Simulation summary

Task: estimate the DFT (PBEsol) result for the (11-20) surface of ZrNbCN in R3m (4.8 Å film).
Answer: DOS within ~0.2 eV of EF 0.414 states/eV per atom

Task: estimate the HSE06 hybrid DFT result for a 2D sheet of Ga₂SeS (remark: doubtful).
Answer: electron affinity χ 3.32 eV

Task: estimate the DFT (PBE) result for the (110) surface of MoCoSi in F-43m (9.8 Å film).
Answer: mean nearest-neighbor separation 2.331 angstrom, distance between the top and bottom atomic planes of the slab 8.040 angstrom and smallest interatomic separation 2.245 angstrom

Task: estimate the DFT (PBEsol) result for Ge₃SnSi₂N₈ in C2, monoclinic.
Answer: Voigt–Reuss–Hill shear modulus 96.19 GPa, modulus of elasticity (Hill average) 248.1 GPa, highest Γ-point phonon frequency of the simulation cell 916.3 cm^-1 and energy of mixing ΔE_mix (reference states: Ge₃Si₃N₈ and Ge₃Sn₃N₈, both in space group C2) 16.82 meV/atom

Q: What does DFT-LDA give for a 2D sheet of Bi₃SbTe₆ in Pm, monoclinic (thickness 1 layer)?
A: The VBM depth below vacuum is 5.42 eV.

Q: What does GFN1-xTB (tight binding) give for HfSi₂N₄ in I-42d, tetragonal (remark: doubtful: it relaxed to a cell whose proportions differ from the given one's by over 8%)?
A: The atomic volume is 11.6 Å3/atom.

Q: What does r2SCAN meta-GGA give for a 2D sheet of Ga₂Al₄Se₃S₃ (remark: doubtful: the cell and its end members may not have kept one structure)?
A: The mixing energy relative to isostructural Al₂SeS and Ga₂SeS sheets is -14.77 meV/atom.

Q: What does PBE+D3(BJ) give for neutral Ga on the In site in GaInN₂ in P-4m2, tetragonal (32-atom simulation cell, with respect to the elemental phases) (remark: doubtful: it includes the strain energy of another functional's geometry)?
A: The formation enthalpy is -0.98 eV.

Q: What does HSEsol give for LiCrPBr in P3m1?
A: The maximum spin magnetic moment on a single atom is 3.202 Bohr magnetons.

Task: estimate the DFT (PBEsol) result for a Sn substitutional on In in Al₂InSrSb in P3m1, trigonal (doped with 16.7% tin).
Answer: DOS within ~0.4 eV of EF 0.317 states/eV per atom

Task: estimate the r2SCAN meta-GGA result for the (001) surface of pyrite-type RuS2 in Pa-3 (8.4 Å film).
Answer: VBM depth below vacuum 5.13 eV

Task: estimate the DFT (PBE) result for an InB₃P₂Sb₂(11-20) slab in R3m, rhombohedral (3.7-Å-thick slab).
Answer: VBM depth below vacuum 4.96 eV

Q: What does MACE-MPA-0+D3(BJ) (machine-learned potential) give for a ZnCdMg₂O₄(11-20) slab in P3m1, trigonal (6.7-Å-thick slab)?
A: The specific surface energy is 1.27 J/m^2.

Q: What does DFT-LDA give for TiHfGe₂Si₂ in F222, orthorhombic?
A: The DOS within ~0.2 eV of EF is 0.349 states/eV per atom.

Q: What does PBE+D3(BJ) give for Sb₂SSeTe in R3m, rhombohedral?
A: The elastic constant C13 is 24.39 GPa, the elastic constant C33 is 44.32 GPa, the elastic constant C44 is 31.68 GPa and the Poisson's ratio νH in the Hill approximation is 0.239.

Task: estimate the DFT (PBE) result for sodium bismuth fluoride in R-3m, rhombohedral (remark: doubtful).
Answer: effective mass of electrons 1.32 mₑ